Simulation summary

SrHOCl (11-20) in P6$_3$mc, No. 186, slab thickness = 4.1 Å; AM05; electron affinity 0.97 eV
ordered Cu$_2$ZnSn$_{0.5}$Ge$_{0.5}$Se$_4$ in Amm2, No. 38; HSE12; calculated bandgap 1.03 eV
Ta4Te3S5 in Pm; rev-vdW-DF2; V/N 22.2 Å³/atom
FeSi-type PdGa (001), slab thickness = 12.2 Å; DFT-PBEsol; density of states within about 0.2 eV of the Fermi energy 0.284 states/eV per atom
Hf3TiIn in Cmcm; MACE-MPA-0 (machine-learned potential); formation energy per atom -0.07 eV/atom
intermetallic IrPt (001) in I4$_1$/amd, No. 141, slab thickness = 15.5 Å; DFT-PBEsol; calculated bandgap 0.00 eV
Ba2SrPt7B2 in C2/m, neutral Ba vacancy, 36-atom cell, from the pure elements; MACE-MPA-0 (machine-learned potential); formation energy E$_f$ 1.05 eV
Pb3SnO6 in R-3, As substituting for Sn, 1 in 4; AM05; calculated widest gap in the density of states around E$_F$ 0.609 eV; calculated occupied-unoccupied gap 0.000 eV
ordered W$_{2.5}$Mo$_{0.5}$Al in P-4m2, No. 115, Ge substituting for Al, 1-in-8 replacement; DFT (r2SCAN); density of states within about 0.4 eV of the Fermi energy 0.398 states/eV per atom
YNbN$_2$ (yttrium niobium nitride) in P6$_3$/mmc, No. 194; hybrid DFT (HSE06) (remark: doubtful: it includes the strain energy of another functional's geometry); formation energy per atom -1.56 eV/atom
intermetallic Zr$_6$MoAg (100) in C2/m, No. 12, slab thickness = 9.3 Å; BEEF-vdW; density of states within about 0.2 eV of the Fermi energy 1.083 states/eV per atom
L12 Pt3Ag in Pm-3m, Li substituting for Pt, 16.7% Li; DFT-PBEsol; density of states within about 0.4 eV of the Fermi energy 0.675 states/eV per atom